Calculated properties

HSE06 gives CeTi2O6 (C2/c, monoclinic) a calculated direct band gap of 3.22 eV, a calculated band gap with SOC of 3.08 eV and a calculated lowest direct bandgap including spin-orbit interaction of 3.08 eV. Experiment gives CeTi2O6 (C2/m) a band gap of 2.7 eV.